Computed values

1. Si$_5$CGe$_4$ (space group Imm2, no. 44), ε$_{biax}$ = +1% in the (001) plane: MACE-MPA-0 (machine-learned potential) cell volume per atom 19.4 Å³/atom
2. SnCl$_3$ (space group P$\bar{3}$1m, no. 162): vdW-DF-C09 DOS at E$_F$ 1.018 states/eV per atom
3. VSnAs2Cl2 (space group P2/m), at 1 GPa: rVV10 cell volume per atom 22.3 Å³/atom
4. C15 LaNi$_2$ (space group Fd$\bar{3}$m, no. 227), ε$_{biax}$ = -1% in the (110) plane: DFT (PBE) density 8.565 g/cm^3, mean nearest-neighbour (NN) spacing 2.730 Å, minimum first-shell coordination distance d$_{min}$ of La 3.014 Å, longest La bond length in the first coordination shell 3.191 Å, lattice strain Δd/d$_0$ of the (110) planes 1.150 %